DFT results

Formula; System; Functional; Remark; Log10 of the rate constant of crossing the barrier in s⁻¹ (from the adsorbed state, 25 °C); Log10 of the rate constant of crossing the barrier in s⁻¹ (from the adsorbed state, 250 °C); Log10 of the rate constant of crossing the barrier in s⁻¹ (from the adsorbed state, 600 °C)
α-quartz SiO2(10-10) surface with 7.6 vicinal Si-OH groups per nm²; "etch step (*O)SiF3 + HF(g) + NH3(g) → *OH + NH3(g) + SiF4(g) (HF breaking the last Si-O back bond, with NH3 as the proton's relay; once the site has reacted with 2 HF), periodic slab with a lateral area of 1.31 nm²"; transition-state theory on HSE06-D3(BJ)//r2SCAN+rVV10 with a ωB97M-V cluster correction; "r2SCAN+rVV10 missed its lab check on barriers; a higher saddle may lie on the way; a proton is already shared or passed in the adsorbed state; the products lie above the transition state"; -10.6; -0.6; 4.8